PBEsol+D3(BJ) gives tetragonal lithium gallium diselenide (P-4m2, tetragonal) (remark: doubtful) a mh* (harmonic average over directions) of 0.417 m_e.

GW (G₀W₀@HSE06) predicts that orthorhombic SrTiSi2O7 (Cmcm, orthorhombic) has a calculated band-gap energy of 7.34 eV.